Computed values

alpha-molybdenum monoboride, -2.4% equibiaxial strain in (110)
functional: LDA
lattice constant a: 3.074 Å
lattice constant c: 16.43 Å
density: 9.143 g/cm³
mean distance to the nearest neighbour: 2.037 Å
shortest distance from B to its first shell of neighbours: 1.832 Å
longest distance from B to its first shell of neighbours: 1.832 Å
measured: unstrained MoB (MoB type, I41/amd): a = 3.11 Å; unstrained MoB (α, I41/amd): density = 8.65 g/cm³

TiMo2PtS8 (space group P3m1)
functional: optB88-vdW
calculated band gap: 0.00 eV

Bi3SbS3Te3 (space group R3m, no. 160), uniaxially strained by +2% along [1-100]
functional: PBE+D3(BJ)
mean transverse strain: -0.665 %

TlLiI2 (space group P4/mmm, no. 123)
functional: PBEsol
formation energy: -0.91 eV/atom

CdTe (cadmium(II) telluride)
functional: PBE+D3(BJ)
shear modulus (Hill average): 10.48 GPa
Young's modulus (Hill average): 28.64 GPa
elastic constant C44: 15.35 GPa
transverse speed of sound in a polycrystal: 1.359 km/s
elastic Debye temperature: 139.2 K
measured: shear modulus = 13.9 GPa (polycrystal), Young's modulus = 36.5 GPa, C44 = 20.4 GPa (cubic), transverse speed of sound = 1.7 km/s (zincblende, 300 K), Debye temperature = 160 K (zincblende, calorimetric, low-temperature limit)

ordered ZnSe0.5Te0.5 (space group R3m, no. 160), -2.4% equibiaxial strain in (0001)
functional: PBEsol
lattice constant a: 4.042 Å
lattice constant c: 82.35 Å
density: 5.770 g/cm³
mean distance to the nearest neighbour: 2.482 Å
shortest distance from Te to its first shell of neighbours: 2.555 Å
longest distance from Te to its first shell of neighbours: 2.621 Å

RhPtCo3Al10 (space group Pm)
functional: r2SCAN
density of states within about 0.4 eV of the Fermi level: 0.373 states/eV per atom

PbSrZrSnO6 (space group F-43m)
functional: r2SCAN
remark: doubtful
hole mass (harmonic mean over directions): 1.464 m_e

α-ditantalum carbide (space group P-3m1, no. 164)
functional: PBEsol
density of states within about 0.2 eV of the Fermi level: 0.233 states/eV per atom
mean Fermi velocity: 4.379 10⁵ m/s

Ba2SrZr3O9 (space group Cmmm, no. 65), under 20 GPa
functional: PBE
calculated smallest direct gap: 3.522 eV

CoPtGeSi (space group Pm, no. 6)
functional: MACE-MPA-0 (machine-learned potential)
volume: 14.2 Å³/atom

Ta2Nb2CN3 (space group P-6m2, no. 187), +1.6% equibiaxial strain in (0001)
functional: SevenNet-l3i5 (machine-learned potential)
volume: 11.3 Å³/atom

Sr2TiNbO6 (space group P4/mmm, no. 123), -1.5% equibiaxial strain in (001)
functional: PBE
lattice constant a: 3.947 Å
lattice constant c: 8.081 Å
density: 5.435 g/cm³
mean distance to the nearest neighbour: 2.133 Å
shortest distance from Nb to its first shell of neighbours: 1.973 Å
longest distance from Nb to its first shell of neighbours: 2.028 Å

15R-carborundum, +1% equibiaxial strain in (0001)
functional: PBEsol
static dielectric constant: 10.7
measured: unstrained SiC (15R, R3m): static permittivity = 9.7 (in the basal plane)

CoNiTi2O6 (space group R3), +1.5% uniaxial strain along [0001], other dimensions held
functional: PBEsol
calculated band gap: 0.15 eV

Hf2WVO8 (space group Cmmm, no. 65)
functional: PBEsol
magnetic moment: 0.25 μB/atom

WNb (space group Pm-3m, no. 221)
functional: PBE
density of states within about 0.2 eV of the Fermi level: 0.620 states/eV per atom
mean Fermi velocity: 7.783 10⁵ m/s
shear modulus (Hill average): 80.40 GPa
Young's modulus (Hill average): 216.5 GPa
elastic constant C11: 374.8 GPa
elastic constant C12: 164.2 GPa

HfSSe, 2D slab, uniaxial strain of +1.6% parallel to the shortest primitive vector
functional: LDA
energy relative to the unstrained cell: 1.903 meV/atom
uniaxial stress, positive in tension: 1.200 N/m

AgMnHf2F11 (space group C2/m)
functional: r2SCAN
largest spin moment on one atom: 4.650 μB

NbRu (space group Pm-3m, no. 221), lattice fixed to that of HfRu
functional: MACE-MPA-0 (machine-learned potential)
remark: without LO-TO splitting
highest zone-center phonon: 42 cm-1

ordered Ge2.5Si0.5N4 (space group Pm, no. 6), -3.6% equibiaxial strain in (001), other strain components zero
functional: PBEsol
mean distance to the nearest neighbour: 1.768 Å
shortest distance from N to its first shell of neighbours: 1.709 Å
longest distance from N to its first shell of neighbours: 1.840 Å

Cs4KF5 (space group C2/m)
functional: HSE06@PBE
calculated band gap: 7.32 eV

InGaSe2Te (space group R3m)
functional: LDA
density of states within about 0.2 eV of the Fermi level: 0.276 states/eV per atom

rutile SnO2 (space group P42/mnm), -3% uniaxial strain along [001]
functional: LDA
lowest optical phonon at the zone centre (negative if imaginary): 79.25 cm⁻¹